## 3C-carborundum, point defect N<sub>i</sub>, 3C polytype, charge 0, spin 1/2, about C2v symmetry, nucleus: C with 4 Si at 1.85 to 1.89 Å, 2.79 Å from the atom with the most spin, mean of 4 alike
hybrid DFT (HSE06) results
¹³C Fermi contact term a: 16.1 MHz
b(¹³C) (where A∥ = a + 2b): 2.65 MHz
net spin within the atom's Voronoi cell: 0.024 electrons
integrated s spin density inside the atomic PAW sphere: 0.003 electrons
net p-electron spin within the atom's projector augmented-wave sphere: 0.012 electrons